DFT results

1. LaZnCd [P6₃/mmc]: HISS (remark: doubtful: the cell and its end members may not have kept one structure) alloy formation enthalpy from the P6/mmm parent compounds LaCd₂ and LaZn₂ 19.64 meV atom⁻¹
2. Rb₄CdP₂ [R3̄m]: optB88-vdW (remark: without LO-TO splitting) highest-frequency Γ mode without LO–TO splitting 330 cm⁻¹
3. Cd₂MnCl₆ [P3̄1m]: DSH largest on-site spin moment 4.674 μ_B
4. BaIr [R3̄m], at a pressure of 4 GPa: r2SCAN meta-GGA (remark: doubtful) average DOS within approximately ±0.2 eV of the Fermi level 0.760 states/eV per atom
5. ZrTiVS₆ [Cm], constrained to the ZrTiSnS₆ lattice: HSE06+D3(BJ) largest on-site spin moment 1.060 μ_B
6. YbNi₂Si₂ [I4/mmm], (100) biaxial strain, ε = +0.75%: MACE-MPA-0 (machine-learned potential) lowest zone-centre optic mode frequency (negative when imaginary) 125.5 cm⁻¹
7. KRhO₂ [R3m]: r2SCAN meta-GGA calculated density 5.653 g/cc, average nearest-neighbor distance ⟨dNN⟩ 2.215 angstrom, length of lattice vector a 3.176 angstrom, c lattice constant 17.55 angstrom, K-site bond length averaged over the 7 nearest neighbours 2.714 angstrom
8. RuNi2Zn3 [P4/mmm]: MACE-MPA-0 (machine-learned potential) B0 144 GPa
9. TaNbCu3Al3 [P4mm], +3% biaxial strain in the (001) plane, other dimensions held: r2SCAN+D3(BJ)-ATM average DOS within approximately ±0.2 eV of the Fermi level 0.506 states/eV per atom, E_strain 26.17 meV atom⁻¹, mean biaxial stress (tension positive) 8.980 GPa
10. In₃Al₂P₂As₃ [Imm2]: MS0 me* 0.09 m0
11. CsSnGaCl₆ [P312]: PBEsol+D3(BJ) E_f -1.41 eV atom⁻¹
12. AlSe [R3m]: TPSSh calculated Eg 1.82 eV